First-principles data

the Wulff shape of rock salt (Fm-3m) GaN (bare, built from the faces (100), (110)) was studied in r²SCAN+rVV10 (remark: not checked against measurements), where its contribution of (100) facets to the total surface area equals 100 % and its contribution of (110) facets to the total surface area equals 0.0 %.